According to MACE-MPA-0 (machine-learned potential), Ti4CoNiAl5 in No. 6 has a ΔEf of -0.44 eV per atom.